Computed values

At the r2SCAN+D3(BJ) level, a 2D sheet of monoclinic ordered MoS₀.₅SeTe₀.₅ (No. 12) (2-layer-thick film) shows a valence band maximum below the vacuum level of 5.8 eV.
According to GAM, a 2D sheet of Al₂Mg₂S₂Se₃ has a valence band maximum below the vacuum level of 4.6 eV.
According to HISS+SOC, a 2D sheet of orthorhombic ordered GaTe₀.₅Se₀.₅ (No. 62) (1-layer) has a valence band maximum below the vacuum level of 6.1 eV.
At the r²SCAN level, the (0 0 1) orthorhombic sodium copper trifluoride surface (No. 62) (slab thickness = 5.4 Å) shows a valence band maximum below the vacuum level of 6.6 eV.